Simulation summary

NiV5Ge2 [No. 140], element: Ni | r2SCAN | average Ni 2p3/2 screening shift -0.26 eV
Ni2LaSb2 [No. 129], element: Ni | r2SCAN | average Ni 2p3/2 screening shift -0.06 eV
NiPt2Ge [No. 69], element: Ni | r2SCAN | average Ni 2p3/2 screening shift -0.27 eV
NiTbSi3 [No. 65], element: Ni | r2SCAN | average Ni 2p3/2 screening shift 0.12 eV
NiLaGe [No. 109], element: Ni | r2SCAN | average Ni 2p3/2 screening shift -0.19 eV
Cu4NiLa [No. 187], element: Ni | r2SCAN | average Ni 2p3/2 screening shift -0.21 eV
NiLa [No. 63], element: Ni | r2SCAN | average Ni 2p3/2 screening shift -0.11 eV
cubic Laves phase Ni2La, element: Ni | r2SCAN | average Ni 2p3/2 screening shift -0.23 eV